First-principles data

According to DFT (r2SCAN), As1 Fe1 Ti1 [Pnma, no. 62] has a volume of 14.1 Å³/atom.